Simulation summary

Compound  Space group  Functional  Result
Sr2(SeO4)F2  C2/c  r²SCAN  electron mass (at 4° from c) 0.61 m_e; electron mass (along b) 0.68 m_e; electron mass (at 4° from the normal to the bc plane) 0.72 m_e
europium thiosilicate (Eu2SiS4)  P21  r²SCAN  electron mass (at 4° from c) 0.44 m_e; electron mass (along b) 0.86 m_e; electron mass (at 4° from the normal to the bc plane) 1.3 m_e
TiRb2I4Cl2  C2/m  r2SCAN+rVV10  electron mass (along b) 0.95 m_e; electron mass (at 12° from [10−1]) 22 m_e
C16H14Cl2N4OZn  P-1  r2SCAN+rVV10  electron mass (at 19° from b) 2.2 m_e; electron mass (at 13° from c) 4.5 m_e
C20H30Li2N2O12  P-1  r2SCAN+rVV10  electron mass (at 7° from [1−10]) 25 m_e
C10H5F4MnO2  P-1  r2SCAN+rVV10  electron mass (at 2° from a) 1.8 m_e; electron mass (at 4° from c) 9.8 m_e
Mo4ErRb5O16  P2/c  r²SCAN  electron mass (along c) 9.2 m_e; electron mass (normal to the bc plane) 23 m_e
MgLa2S4  I-42d  r²SCAN  electron mass (in the ab plane) 1.1 m_e; electron mass (along c) 0.93 m_e
C14H16O  P-1  r2SCAN+rVV10  electron mass (at 3° from b) 2.2 m_e; electron mass (at 12° from [10−1]) 13 m_e; electron mass (at 10° from [101]) 38 m_e
SnBiCsI6  P312  r2SCAN+rVV10  electron mass (in the ab plane) 1.9 m_e; electron mass (along c) 0.94 m_e
Ruddlesden-Popper Mn2K3F7  -  r2SCAN+U  electron mass (in the ab plane) 0.54 m_e; electron mass (along c) 0.58 m_e
Na3PuCl8  P2  r2SCAN+rVV10  electron mass (along [101]) 22 m_e
FeCuCs2Br6  I4/mmm  r2SCAN+U+rVV10  electron mass (in the ab plane) 5.1 m_e; electron mass (along c) 0.26 m_e
BaB2Se4  Cc  r2SCAN+rVV10  electron mass (at 11° from a) 0.92 m_e; electron mass (along b) 1.3 m_e; electron mass (at 11° from the normal to the ab plane) 2.3 m_e
CuPdF4  Pc  r²SCAN  electron mass (normal to the bc plane) 3.6 m_e; electron mass (along b) 4.7 m_e; electron mass (along c) 31 m_e
Bi4PtMg10  I4/m  r2SCAN+rVV10  electron mass (in the ab plane) 0.13 m_e; electron mass (along c) 0.12 m_e